the Cu adatom on fcc Cu(110), in a larger cell of 160 sites, ideal cut by RPBE (remark: not checked against measurements) => E^f with respect to bulk 0.22 eV